First-principles data

r2SCAN+rVV10 gives Ca3Ag2Zn2Sb4 (space group P-3m1, no. 164) a solar-weighted absorptance of an optically thick sample of 58 %, a VLT (10 nm film) of 19 %, a spectral width of the hyperbolic regime of 0.02 eV and an average interband contribution to Im(ε) in the 800–2500 nm range of 1.1.

r²SCAN gives CaPaWO6 (space group P-31c, no. 163) a m_e* (∥ ab) of 1.7 m_e and a c-axis electron effective mass of 13 m_e.

r²SCAN gives Ba3Mg2Ag4Zn2 (space group P-3m1, no. 164) a resistivity × MFP, worst axis of 31.9 ×10⁻¹⁶ Ω m².

r²SCAN predicts that Rb2Sc2ZrTe6 (space group C2/m) has an E_g (r2SCAN, no SOC) of 0.68 eV.

r²SCAN predicts that Y6PtSe3S2 (space group C2/m, no. 12) has a cell volume per atom of 23 Å³ per atom.

r²SCAN predicts that Y2AgIn2 (space group C2/m, no. 12) has a mean atoms-in-molecules (AIM) charge on Y of 1.61 e, a mean atoms-in-molecules (AIM) charge on Ag of -1.04 e and a mean atoms-in-molecules (AIM) charge on In of -1.09 e.

r2SCAN with spin–orbit coupling predicts that cubic CsPbF3 (space group Pm-3m) has a spin splitting ΔE_VB of 0.00 meV, a spin-splitting coefficient α_VB of 0.00 eV Å, a Δ_SO (conduction band) of 1.45 eV, a conduction band spin-splitting energy of 0.00 meV and a spin-splitting coefficient α_CB of 0.00 eV Å.

r²SCAN gives La2MgZn3In4 (space group P-4m2, no. 115) a calculated band gap of 0.0 eV.

r²SCAN gives LaNi2SnSb (space group P4/nmm, no. 129) a spectral width of the hyperbolic regime of 0.00 eV and an average interband contribution to Im(ε) in the 800–2500 nm range of 28.

HSE gives Cs3Sm2DySe6 (space group C2/m, no. 12) (remark: 4f levels left out) a calculated band gap of 2.5 eV.

HSE predicts that Co2MnPaO6 (space group P1, no. 1) has a calculated band gap of 2.7 eV.

r²SCAN predicts that La3Pt5Al6 (space group Pmmn) has a mean atoms-in-molecules (AIM) charge on La of 1.51 e, a mean atoms-in-molecules (AIM) charge on Pt of -2.81 e and a mean atoms-in-molecules (AIM) charge on Al of 1.59 e.

r²SCAN predicts that TaVNiPt (space group Pmmm) has a cell volume per atom of 14 Å³ per atom.

r²SCAN predicts that ScNb4C4 (space group I4/m, no. 87) has a bare conduction-electron plasma energy E_p of 3.95 eV, a minimum unscreened plasma energy over polarizations of 2.99 eV, an energy of the lowest plasmon mode of 9.57 eV, a solar-weighted absorptance of an optically thick sample of 44 %, a VLT (10 nm film) of 22 % and a spectral width of the hyperbolic regime of 0.00 eV.

r²SCAN gives Mn5Si3 (space group I4/mcm, no. 140) a formation energy per atom of -0.3 eV atom⁻¹. Experimentally, Mn5Si3 (D88, P63/mcm) has a formation enthalpy of -48 kcal/mol (298 K).

r²SCAN gives SrZn2(AsO4)2 (space group P21/c, no. 14) a mean Bader basin volume V_Bader of Sr of 18.0 Å^3, a mean Bader basin volume V_Bader of Zn of 11.0 Å^3, a mean Bader basin volume V_Bader of As of 7.9 Å^3 and a mean Bader basin volume V_Bader of O of 17.0 Å^3.